First-principles data

Crystal & System & Theory & Remark & Energy to release F to an interstitial site 7.0 Å into amorphous InGaZnO$_4$, Fermi level at the VBM of amorphous InGaZnO$_4$ [eV] & E$_b$ (positive if bound) vs. interstitial F 7.0 Å into amorphous InGaZnO$_4$, E$_F$ at mid-gap of amorphous InGaZnO$_4$ [eV] & Binding energy (positive if bound) relative to interstitial F 7.0 Å into the amorphous InGaZnO$_4$, Fermi level at the CBM of amorphous InGaZnO$_4$ [eV] \\
\hline
V_O + F near the interface of a-SiO$_2$ on a-InGaZnO$_4$ (model 2) & 1.2 Å into the a-InGaZnO$_4$ from interface 1 & r²SCAN & one site in one model; the defect moves or rebonds away from this site; a nearby site is lower; a lower structure may be missing; not checked against measurements & 1.78 & 2.32 & 2.32 \\